Computed values

Formula  Space group  Case  Functional  Remark  Result
CuAg₃  P6₃/mmc  -  HSE06 hybrid DFT  -  E_form 0.06 eV atom⁻¹
Cu₂Ru  Cmcm  -  r2SCAN-L  -  D(E) averaged from about 0.4 eV below to about 0.4 eV above E_F 1.018 states/eV per atom
Al₇InN₅P₃  Pm  -  DFT (PBEsol)  -  modulus of rigidity (Hill average) 61.04 GPa; polycrystalline Young's modulus (Hill) 157.6 GPa; polycrystalline Poisson's ratio ν (Hill average) 0.291; empirically estimated Vickers hardness 9.217 GPa; polycrystalline longitudinal sound velocity 7.802 km s⁻¹; transverse wave speed c_T in a polycrystalline solid 4.239 km s⁻¹
LaAuGa6  P4/mmm  -2% biaxial strain in the (100) plane  r2SCAN-L  doubtful  ΔE vs. the undeformed cell 5.642 meV atom⁻¹
OsSi₄P₄  P1  +1.5% strain applied along the [010] axis  r2SCAN meta-GGA  -  wavenumber of the lowest-lying optical phonon at the Brillouin zone centre (negative if imaginary) 185.8 cm-1; mean clamped-ion dielectric constant 13.17; directionally averaged long-wavelength refractive index 3.629
Al₇Ag  Cmmm  -  DFT (PBEsol)  -  wavenumber of the lowest-lying optical phonon at the Brillouin zone centre (negative if imaginary) 79.95 cm-1; dimensionless electron–phonon coupling λ_el-ph 0.435; mean free path of electrons at room temperature 13.64 nm
Ag₅BrI₄  I4/mmm  lattice fixed to that of Na₅BrI₄  HSE06 hybrid DFT  -  calculated direct band gap 3.022 eV
ZrHf₂CN₂  I4/mmm  -  DFT (PBEsol)  -  calculated band-gap energy 0.00 eV
AlPtSr  P-62m  lattice fixed to that of CaPtAl  DFT-LDA  -  D(E) averaged from about 0.2 eV below to about 0.2 eV above E_F 0.496 states/eV per atom
Ga₂InAsSb₂  P3m1  -4.5% (10-10) biaxial strain, out-of-plane dimension fixed  DFT (PBEsol)  -  wavenumber of the lowest-lying optical phonon at the Brillouin zone centre (negative if imaginary) 21.17 cm-1
Zn₄Au₂Pt₃Rh₃  I4/mmm  -2.4% strain applied along the [001] axis  DFT (PBEsol)  -  D(E) averaged from about 0.4 eV below to about 0.4 eV above E_F 0.715 states/eV per atom; ΔE vs. the undeformed cell 1.290 meV atom⁻¹; longitudinal stress in uniaxial tension (+) or compression (−) -1.187 GPa
TiAg₄Te₄  I-42m  -  GAM  -  Debye temperature from elastic wave velocities 137.0 K